Formula  Symmetry  System  Method  Remark  Result
Ca₂Pb  Pnma  H interstitial defect  r2SCAN with HSE06 band edges  -  acceptor ionization energy (0/1-) 0.01 eV; transition level ε(0/1-) measured down from the CBM 0.36 eV
Ge₃SeS₂  P2₁/m  vanadium replacing Ge, Wyck. 2e, frac. coords [0.26, 0.25, 0.49]  r2SCAN+rVV10 with HSE06 band edges  further charges may be stable  transition level ε(0/2-) measured from the VBM 0.62 eV; transition level ε(0/2-) measured down from the CBM 0.27 eV
Sn₃GeO₈  Immm  N replacing O, Wyckoff site 4h, x = 0, y = 0.2, z = 0.5  HSE06  -  transition level ε(3+/2+) measured from the VBM 0.29 eV; transition level ε(3+/2+) measured down from the CBM 2.60 eV; acceptor ionization energy (0/1-) 2.24 eV; transition level ε(0/1-) measured down from the CBM 0.66 eV
Ba₂HfTiO₆  P4mm  H interstitial defect  HSE06  further charges may be stable  transition level ε(1+/0) measured from the VBM 3.37 eV; donor ionization energy (1+/0) 0.68 eV
Ti₃W(PO₄)₆  R3  F replacing O, Wyckoff site 9b, x = 0.02, y = 0.82, z = 0.05  HSE06  further charges may be stable  transition level ε(1+/0) measured from the VBM 3.04 eV; donor ionization energy (1+/0) 0.89 eV
La2Si2O7  P1  interstitial O  DD-RSH-CAM  -  transition level ε(2+/1+) measured from the VBM 1.93 eV; transition level ε(2+/1+) measured down from the CBM 5.94 eV; transition level ε(1+/0) measured from the VBM 1.94 eV; donor ionization energy (1+/0) 5.92 eV; acceptor ionization energy (0/1-) 4.30 eV; transition level ε(0/1-) measured down from the CBM 3.56 eV
CaLaGa₃S₇  P2₁  Y replacing Ca  HSE06  -  transition level ε(1+/1-) measured from the VBM 2.82 eV; transition level ε(1+/1-) measured down from the CBM 0.51 eV
rutile SnO₂  -  Si replacing Sn  PBE0  -  transition level ε(1+/0) measured from the VBM 0.87 eV